First-principles data

According to rev-vdW-DF2, the reaction W(Cp)* + O* → W* + cyclo[CH(O)CHCHCHCH]* on W(110) (remark: the saddle is only one stage's, and another may be higher; the barrier may be too low, as DFT didn't follow the whole path; DFT didn't follow the whole path) has a W-C separation at the saddle point for the dissociating bond of 3.37 Å, a C-O bond length in the transition state (forming bond) of 1.49 Å, a rigid-slab imaginary frequency at the first-order saddle point, given as a positive number of 117 cm^-1, a net Bader charge of the adsorbate at the transition state of -1.85 e and a change in forward activation energy on including zero-point energy of -0.07 eV.